{"compound": "hexagonal CoAl₃", "space_group": "P6₃/mmc, No. 194", "system": "+0.75% uniaxial strain along [0001]", "method": "r2SCAN meta-GGA", "average transverse strain [%]": -0.076}
{"compound": "trigonal Hf₂ZrNbS₈", "space_group": "P3m1, No. 156", "system": "-1.6% uniaxial strain along [1-100]", "method": "r2SCAN+D3(BJ)", "average transverse strain [%]": 0.301}
{"compound": "rhombohedral In₃AlP₄", "space_group": "R3̄m, No. 166", "system": "-1.5% uniaxial strain along [0001]", "method": "r2SCAN meta-GGA", "average transverse strain [%]": 0.515}
{"compound": "Au7Ni2", "space_group": "P-31m", "system": "-1% uniaxial strain along [1-100]", "method": "r2SCAN meta-GGA", "average transverse strain [%]": 0.420}
{"compound": "ZrCr6Ge6", "space_group": "P6/mmm", "system": "-2.25% uniaxial strain along [0001]", "method": "r2SCAN meta-GGA", "average transverse strain [%]": 0.505}
{"compound": "Co3Pt", "space_group": "I4/mmm", "system": "-3% uniaxial strain along [001]", "method": "GGA-PBEsol", "average transverse strain [%]": 1.175}
{"compound": "tetragonal CoPtPdNi₅", "space_group": "P4/mmm, No. 123", "system": "+0.5% uniaxial strain along [110]", "method": "GGA-PBEsol", "average transverse strain [%]": -0.171}
{"compound": "trigonal MgCd₄Zn₃S₈", "space_group": "P3m1, No. 156", "system": "+1.6% uniaxial strain along [0001]", "method": "r2SCAN meta-GGA", "average transverse strain [%]": -0.487}